Q: What does r2SCAN-D4//ωB97X-D3(BJ) give for the gas-phase dissociative ionization e⁻ + Nb(OH)2 → Nb(OH) + OH⁺ + 2 e⁻ (remark: not checked against measurements)?
A: The thermochemical threshold energy at 0 K is 18.37 eV.

Task: estimate the rev-vdW-DF2//r2SCAN+rVV10 result for the reaction [C6H6N]* + MoO2Cl2 → Cl* + [C6H6N]MoO2Cl at a full inhibitor layer of aniline (bound by aniline + OH* → C6H6N* + H2O; 4.2 per nm²) on amorphous HfO2 with 6.7 OH per nm² (1.19 nm² cell) (remark: not checked against measurements; an unconfirmed saddle; one patch of a glass that a learned potential made).
Answer: transition-state energy (relative to the separated reactants) 0.53 eV and activation barrier (from the adsorbed state) 0.88 eV

Task: estimate the LAK result for Ni₂ScSi₂ (space group I4/mmm, #139) (remark: not checked against measurements).
Answer: ballistic conductance per area (across the (001) plane) 0.974 ×10¹⁵ S/m², ballistic conductance per area (across the (100) plane) 0.736 ×10¹⁵ S/m², ballistic conductance per area (across the (110) plane) 0.691 ×10¹⁵ S/m², ballistic conductance per area (across the (101) plane) 0.781 ×10¹⁵ S/m², ballistic conductance per area (across the (111) plane) 0.721 ×10¹⁵ S/m² and ballistic conductance per area (mean over all planes) 0.822 ×10¹⁵ S/m²

Task: estimate the GGA-PBEsol result for C at an interstitial site (Cᵢ) in Rh (space group Fm3̄m, #225) (at the global minimum of its migration energy profile) (remark: this method missed its lab check).
Answer: isotropic principal value of the elastic dipole (positive if it expands the crystal) 14.5 eV

Q: What does PBE0-D3(BJ)//ωB97X-D3(BJ) give for cleavage of the IrO₂Cl–Cl bond in gas-phase IrO₂Cl₂ (remark: not checked against measurements)?
A: The bond dissociation energy at 0 K is 1.51 eV.

Q: What does one-shot HSE06 on r2SCAN+rVV10 orbitals and geometries give for a Pca2_1 ZrO₂ (011) slab in vacuum (12 cation layers) (polar c axis, 38 Å² surface cell with 3 H₂O adsorbed per face and 1 H⁺ moved from the P+ face to the P− face) (remark: this method missed its lab check; sensitive to the arrangement of H; the k-mesh can miss a band edge)?
A: The ionisation energy (from the bulk band edge, polarization's positive face) is 7.31 eV and the ionisation energy (from the bulk band edge, polarization's negative face) is 6.80 eV.

Task: estimate the harmonic transition-state theory on rev-vdW-DF2 result for the reaction star-C4* → CCC* + C* on Ru(0001) (star-C4: three bare carbon atoms around a fourth) (remark: this method missed its lab check on barriers).
Answer: log10 of the forward rate constant in s⁻¹ (200 °C) 6.3, log10 of the forward rate constant in s⁻¹ (300 °C) 7.6, log10 of the forward rate constant in s⁻¹ (400 °C) 8.5 and log10 of the backward rate constant in s⁻¹ (300 °C, per site at unit coverages) 1.2

Task: estimate the HSE result for the Cl_Se defect in freestanding single-layer 2H-WSe₂ at +4% biaxial strain.
Answer: most stable charge with Fermi level in mid gap 1 e, highest stable charge 1 e and lowest stable charge 0.00 e

Task: estimate the r2SCAN (VASP) result for Se on Ge's site at the extrinsic stacking fault on (111) in Ge (space group Fd-3m) (charge 0).
Answer: relaxation volume (far from the fault) 11.7 Å³

Task: estimate the HSE result for ytterbium-doped HfO₂ in the polar Pca2_1 phase, Yb on 12.5% of cation sites with compensating V_O on 3.12% of O sites (stress-free, one Hf₂₈Yb₄O₆₂ SQS, monodomain, 1 = long axis, 3 = polarization direction with fluorite as the nonpolar reference) (remark: not checked against measurements).
Answer: piezoelectric constant e33 -0.54 C/m², piezoelectric constant e31 -0.39 C/m², piezoelectric constant e32 -0.93 C/m², piezoelectric constant e15 0.12 C/m² and piezoelectric constant e24 0.59 C/m²

Task: estimate the r2SCAN+rVV10 on r2SCAN geometries result for an Zn atom inserted into amorphous Al₃O₃N (q = +2, mean over supercells) (remark: not checked against measurements; a learned potential made the glass; a lower path may be missing).
Answer: barrier to migrate 10 Å from its lowest site 2.72 eV

Q: What does PBE0-D3(BJ)//ωB97X-D3(BJ) give for dissociative electron attachment to gas-phase CH₂FCF₃ yielding CF₃CH₂⁻ + F (parent molecule: 1,1,1,2-tetrafluoroethane) (remark: not checked against measurements)?
A: The thermochemical threshold energy at 0 K is 3.27 eV.